Computed values

Q: What does r2SCAN give for interstitial F in amorphous InGaZnO4 (charge -1, as a fluoride ion, with F bonded to Ga at 1.93 Å, In at 2.13 Å) (remark: a learned potential made the glass)?
A: The highest harmonic wavenumber of the defect's atoms, with the host held is 395 cm-1 and the Bader charge of that F is -0.77 e.